formula	space group	system	method	E_form [eV/atom]
RbAu	Fm-3m	-	r2SCAN+rVV10	-0.15
potassium copper gold sulfide (KCuAu2S2)	P21/m	-	r²SCAN	-0.53
niobium vanadium nitride (Nb2VN3)	P-6m2	-	r²SCAN	-1.28
potassium barium antimonide (KBaSb)	P-62m	-	HSE06	-0.86
Si2B3O4N3	Cm	no spin	r²SCAN	-2.16
cesium chromium tin selenide (CsCrSnSe4)	Pm	-	r2SCAN+rVV10	-0.89
NaInBr2	Cmcm	-	optB86b-vdW	-1.14
Ni3RhH4	Pm-3m	-	r²SCAN	0.01